Computed values

A tin-for-titanium substitution in beta-aluminium titanate (1 in 6) was studied in r²SCAN+rVV10, where its ΔE_sub equals 5.0 eV. Within r²SCAN, a neutral vacant nickel site in Ni2ScSi in P63/mmc (32-atom cell, from the pure elements) is found to have a ΔE_f of 1.5 eV. Within r²SCAN+D3(BJ), Nb2S6V in P-31m is found to have a magnetic moment per atom of 0.2 μB per atom. Within r²SCAN+rVV10, a neutral vacant selenium site in a sheet of GaNi5Se2 (32-atom cell) (remark: doubtful) is found to have an electron work function of 5.1 eV. Within HSE, Br4Cs2Mg in I4/mmm is found to have a V/N of 38 Å³/atom. Within GGA-PBEsol, AlCaGa3 in I4mm is found to have a formation enthalpy of -0.3 eV/atom. Within N12, ZrTiNbSb in I4/mmm is found to have a D(E) averaged from about 0.4 eV below to about 0.4 eV above E_F of 0.755 states/eV per atom and a ΔH_mix relative to Ti2NbSb (P4/mmm) and Zr2NbSb (P4/mmm) of 35.83 meV/atom. Sc substituting for Nb in NbS in P3m1 (1 in 18) was studied in HSE (remark: doubtful: the cell isn't fully relaxed), where its ΔE_sub equals -2.0 eV. Within HSE, neutral magnesium on the gallium site (site 1 of 2) in Ga2MgSe2Te2 in P1 (35-atom cell) is found to have a calculated maximum gap around the Fermi energy of 2.339 eV and a calculated electronic gap between occupied and empty levels of 0.000 eV. A lead-for-vanadium substitution in tetragonal rutile vanadium dioxide (1 in 8) was studied in r²SCAN, where its ΔE_sub equals 5.6 eV. The (11-20) surface plane of Ge2IrMg4Rh in P-6m2 (8.5 Å film) was studied in r²SCAN, where its electron work function equals 4.2 eV. The (100) surface plane of Au2Se4SiSr in I222 (9.8 Å film) was studied in r²SCAN, where its mean NN distance equals 2.435 Å, its vertical distance between the film's topmost and bottommost nuclei equals 10.27 Å and its smallest interatomic separation equals 2.262 Å. A tellurium-for-selenium substitution (site 3 of 3) in Sb4Se3 in R-3m (5.56% Te) was studied in HSE06+D3(BJ), where its D(E) averaged from about 0.4 eV below to about 0.4 eV above E_F equals 0.083 states/eV per atom. Bi5S7SbTe2 in Cm was studied in rev-vdW-DF2, where its hole effective mass m_h* harmonically averaged over directions equals 0.260 mₑ and its ΔH_mix relative to Bi5SbTe9 (Cm) and Bi5SbS9 (Cm) equals -6.688 meV/atom. Ba substituting for Rb in RbBeCl3 in C2/m (1 in 6) was studied in evGW0@r²SCAN, where its calculated maximum gap around the Fermi energy equals 6.472 eV and its calculated electronic gap between occupied and empty levels equals 1.403 eV. The (101) surface of CoGe2 in I4/mcm (3.8 Å film) was studied in HSE, where its calculated energy band gap equals 0.0 eV. When bulk CoGe2 (phase not stated) is measured, the band gap is 0 eV (metallic, no gap). VMoP2 in P-3m1 was studied in vdW-DF3-opt1 (remark: doubtful: it includes the strain energy of another functional's geometry), where its formation enthalpy equals -0.8 eV/atom. lead iron tantalate (Pb2FeTaO6) in I4/m was studied in LDA+U+SOC (remark: not the ground state; doubtful), where its electron band mass equals 0.90 mₑ. Au2CoIn2 in P3m1 was studied in SOGGA, where its D(E) averaged from about 0.4 eV below to about 0.4 eV above E_F equals 0.795 states/eV per atom, its spin polarization near E_F equals -47.52 % and its largest local magnetic moment (spin contribution) equals 1.202 μ_B. Within r²SCAN, a neutral Hf vacancy in YHfSb in P4/nmm (24-atom cell) is found to have a mean outward relaxation of the nearest neighbours around the defect of -0.046 Å and a maximum change in position of a host atom of 0.112 Å. Within HSE, the (0001) surface plane of PPt6Y2 in R-3m (11.3 Å film) (remark: doubtful) is found to have an electron work function of 4.7 eV. Within HSE, the (110) surface plane of AgAuPdSn in F-43m (9.2 Å film) (remark: doubtful) is found to have a D(E) averaged from about 0.2 eV below to about 0.2 eV above E_F of 0.244 states/eV per atom. The (110) surface plane of Sr3YZn4 in P4/mmm (7.9 Å film) was studied in HSE (remark: doubtful: it includes the strain energy of another functional's geometry), where its surface energy per unit area equals 0.7 J m⁻². Within MACE-MPA-0 (machine-learned potential), AsCd2CsRbSb in Imm2 is found to have a V/N of 35 Å³/atom. Within HISS, neutral strontium on the scandium site in O6ScSr2Zr in P21/c (40-atom cell) is found to have a D(E) averaged from about 0.4 eV below to about 0.4 eV above E_F of 0.517 states/eV per atom. A tungsten-for-scandium substitution (next to 2 As and 3 S) in As4S3Sc8 in C2/m (1 in 16) was studied in PET-MAD-S 1.6 (machine-learned potential), where its ΔE_sub equals 4.6 eV. The (100) surface plane of SrTe2 in I4/mcm (6.9 Å film) was studied in mBEEF (remark: doubtful: it includes the strain energy of another functional's geometry), where its surface energy per unit area equals 0.3 J m⁻². A neutral vacant yttrium site (site 2 of 2) in N7Sc4Y3 in Immm (28-atom cell, from the pure elements) was studied in TM (remark: doubtful: it includes the strain energy of another functional's geometry), where its ΔE_f equals 9.3 eV. A neutral vacant copper site (16-fold site) in Cu5U in F-43m (24-atom cell) was studied in PBEsol+SOC (remark: doubtful), where its D(E) averaged from about 0.4 eV below to about 0.4 eV above E_F equals 1.226 states/eV per atom, its largest local magnetic moment (spin contribution) equals 1.147 μ_B and its largest absolute orbital contribution to an atom's magnetic moment equals 2.388 μ_B. Within SG4, the (001) surface plane of CuIn4 in P4/nbm (17.3 Å film) is found to have a D(E) averaged from about 0.2 eV below to about 0.2 eV above E_F of 0.467 states/eV per atom. YbZn11 in I41/amd was studied in MS1, where its D(E) averaged from about 0.4 eV below to about 0.4 eV above E_F equals 0.182 states/eV per atom. Within r²SCAN, a neutral vacant iron site (next to 8 Fe) in Al3Fe5 in Im-3m (32-atom cell, Al-rich) is found to have a ΔE_f of 1.5 eV.